Computed values

* Mo2CoNiSi8 in P2/m: PBE shortest distance from Mo to its first shell of neighbours 2.542 Å, longest distance from Mo to its first shell of neighbours 2.743 Å
* ordered W0.5Mo0.5Te2 in P21/m: PBE+D3(BJ) shortest distance from Mo to its first shell of neighbours 2.702 Å, longest distance from Mo to its first shell of neighbours 2.874 Å
* ordered MoS0.25Se1.75 in Pm: r2SCAN+D3(BJ) shortest distance from Mo to its first shell of neighbours 2.404 Å, longest distance from Mo to its first shell of neighbours 2.535 Å
* FeMoSi2 in P21: PBEsol shortest distance from Mo to its first shell of neighbours 2.436 Å, longest distance from Mo to its first shell of neighbours 2.906 Å
* Ti5MoIr6 in Pm: PBEsol shortest distance from Mo to its first shell of neighbours 2.603 Å, longest distance from Mo to its first shell of neighbours 3.008 Å
* molybdenum trioxide-II: rev-vdW-DF2 shortest distance from Mo to its first shell of neighbours 1.684 Å, longest distance from Mo to its first shell of neighbours 1.947 Å
* Mo7Ag in C2/m: PBEsol shortest distance from Mo to its first shell of neighbours 2.644 Å, longest distance from Mo to its first shell of neighbours 3.224 Å
* ordered W0.5Mo0.5O3 in Pm: rev-vdW-DF2 shortest distance from Mo to its first shell of neighbours 1.678 Å, longest distance from Mo to its first shell of neighbours 2.102 Å
* Ti3Mo3Si5 in Cm: PBEsol shortest distance from Mo to its first shell of neighbours 2.346 Å, longest distance from Mo to its first shell of neighbours 2.602 Å
* HfTa2Mo2C5 in C2/m: PBE shortest distance from Mo to its first shell of neighbours 2.152 Å, longest distance from Mo to its first shell of neighbours 2.344 Å
* MoNbAl4 in P2: PBE shortest distance from Mo to its first shell of neighbours 2.634 Å, longest distance from Mo to its first shell of neighbours 3.122 Å
* ordered W0.5Mo0.5SSe in Pm: r2SCAN+D3(BJ) shortest distance from Mo to its first shell of neighbours 2.404 Å, longest distance from Mo to its first shell of neighbours 2.530 Å
* ordered W0.75Mo0.25O3 in P4mm: PBEsol (remark: doubtful) shortest distance from Mo to its first shell of neighbours 1.702 Å
* Mo4Se5Te3 in Pm: PBE+D3(BJ) shortest distance from Mo to its first shell of neighbours 2.524 Å, longest distance from Mo to its first shell of neighbours 2.710 Å
* ZrVMoSi6 in P2: PBEsol shortest distance from Mo to its first shell of neighbours 2.533 Å, longest distance from Mo to its first shell of neighbours 2.763 Å
* ordered W0.25Mo0.75S1.25Se0.75 in Pm: PBE+D3(BJ) shortest distance from Mo to its first shell of neighbours 2.396 Å, longest distance from Mo to its first shell of neighbours 2.531 Å